crystal  symmetry  system  observed  method  remark  result
tetragonal CdSe(101) surface  P42/mnm  t_film = 11.2 Å  bulk CdSe (phase not stated): band gap 1.74 eV (direct, approximate)  HSE06  -  calculated band gap 2.18 eV
Nb2Pt3  Immm  (001) surface, 14.2 Å film  -  rev-vdW-DF2  -  work function 5.48 eV
hexagonal InNi3  P63/mmc  -  -  PBEsol  doubtful: the average over energy may be far from the value at the Fermi level itself, and can even change the other way  spin polarisation near the Fermi level -18.64 %
TlHCl2  P21/m  -  -  RS-DDH  -  calculated widest gap near the Fermi level 5.393 eV; calculated gap between filled and empty levels 5.393 eV
SnGe2Si2  C2/m  (001) surface, 11.0 Å film, hydrogen-capped  -  PBEsol  -  electron affinity 3.83 eV
tetragonal GaNa3I4  I4/mmm  substitutional Sn on the Ga site (Sn_Ga), 1 in every 4 substituted  -  HSE06  -  calculated gap between filled and empty levels 0.000 eV
triclinic Sn3Pb4Te7  P-1  neutral O in an interstitial position (O_i), 28-atom supercell, referenced to the pure elements  -  r2SCAN  doubtful: it includes the strain energy of another functional's geometry  formation energy -0.39 eV
cubic Cu4AuZr  F-43m  -  -  EAM (force field)  -  volume 13.8 Å³ per atom
Al2GaV5  -  (100) film, ~9 Å slab cut parallel to the {110} planes of the tetragonal parent structure  -  HSE06  -  calculated band gap 0.00 eV
triclinic Mo2W2STe7  P1  substitutional Bi on the Te site (Bi_Te) (site 6 of 7), 1 in every 14 substituted  -  HSE06  -  calculated gap between filled and empty levels 0.000 eV
orthorhombic CdTe  Pbca  -  CdTe (F-43m): formation enthalpy -93 kJ/mol  LDA  doubtful: it includes the strain energy of another functional's geometry  formation energy -0.29 eV per atom
tetragonal Pd4Pt4Fe  I4/mmm  -  -  HSE06  -  calculated band gap 0.00 eV
TiMo2  P-3m1  (10-11) surface, 8.9 Å film  -  EAM (force field)  -  surface energy 2.39 J/m²
WCr3  Fm-3m  (110) surface, 4.1 Å film  -  PBEsol  -  work function 4.72 eV
Nb2CoAl3  P63/mmc  -  -  PBEsol  -  volume 14.5 Å³ per atom
Ag2GeSTe2  Cmc21  (100) surface, 13.0 Å film  -  HSEsol  doubtful: it includes the strain energy of another functional's geometry  surface energy 0.12 J/m²
rhombohedral CuSiAsS(11-20) surface  R3m  t_film = 9.4 Å  -  r2SCAN  -  surface energy 0.64 J/m²
AgZrHfMg  -  (110) film, roughly 9 Å in thickness, outermost Ag sites occupied by Zn  -  r2SCAN  -  density of states within about 0.2 eV of the Fermi level 0.742 states/eV per atom
monoclinic SnCdPbSe3  C2  -  -  LDA  -  volume 25.4 Å³ per atom
monoclinic Al2Ga3InP6(100) surface  C2  t_film = 17.6 Å  -  HSE06  -  calculated band gap 1.78 eV
tetragonal BaO  P42/mnm  substitutional Sr on the Ba site (Sr_Ba), 1 in every 16 substituted  -  r2SCAN  -  lattice constant a 6.963 Å; lattice constant c 4.418 Å; mean distance from the doped site to its 4 nearest neighbours 2.438 Å; change in volume per atom -1.101 %
RuCo2Cu2Al5  Amm2  -  -  PBEsol  -  formation energy -0.48 eV per atom
tetragonal VSiSb(100) surface  P4/nmm  t_film = 7.0 Å  -  r2SCAN+rVV10  -  surface energy 1.72 J/m²
Y2Sn3Sb  I41/amd  Ge substituting for Sn (12-fold site), 1 in 12  -  PBEsol  -  substitution energy 0.07 eV